First-principles data

r2SCAN+rVV10 run on CrVO4-type InPO4 in Cmcm finished: modulus of elasticity in shear = 59 GPa, Young's modulus = 148 GPa
r2SCAN run on Lu2SiI2 in R-3m finished: modulus of elasticity in shear = 13 GPa, Young's modulus = 32 GPa
r2SCAN+rVV10 run on Mg2In2Se5 in #164 finished: modulus of elasticity in shear = 18 GPa, Young's modulus = 46 GPa
r2SCAN run on Li2ZnNb4O12 in #1 finished: modulus of elasticity in shear = 65 GPa, Young's modulus = 165 GPa
r2SCAN run on LaScTeO6 in #149 finished: modulus of elasticity in shear = 56 GPa, Young's modulus = 147 GPa
r2SCAN run on Gd2Cl3 in #12 finished: modulus of elasticity in shear = 17 GPa, Young's modulus = 43 GPa
r2SCAN+rVV10 run on CsAgZrTe3 in #11 finished: modulus of elasticity in shear = 13 GPa, Young's modulus = 33 GPa
r2SCAN+rVV10 run on AgInTeSe in #9 finished: modulus of elasticity in shear = 13 GPa, Young's modulus = 36 GPa
r2SCAN+rVV10 run on CuMg2AlTe4 in I-42m finished: modulus of elasticity in shear = 18 GPa, Young's modulus = 47 GPa
r2SCAN+rVV10 run on Zr3ZnN in Cmcm finished: modulus of elasticity in shear = 86 GPa, Young's modulus = 216 GPa
r2SCAN run on Lu2Mn2O7 in #227 finished: modulus of elasticity in shear = 126 GPa, Young's modulus = 318 GPa
r2SCAN run on MgAs2O6 in #162 finished: modulus of elasticity in shear = 91 GPa, Young's modulus = 228 GPa